Simulation summary

Compound & Symmetry & Functional & ΔE_mix vs. Pmn21 Zn2SeS and Pmn21 Cd2SeS [meV/atom] \\
\hline
ZnCdSeS & Pm & Stillinger-Weber (force field) & 11.74 \\